Simulation summary

| Formula | Space group | Functional | Remark | Mixing energy relative to InNbO4 and YNbO4 in the P2/c structure [meV atom⁻¹] |
|---|---|---|---|---|
| YInNb2O8 | P2 | r²SCAN | doubtful: the cell and its end members may not have kept one structure | 22.77 |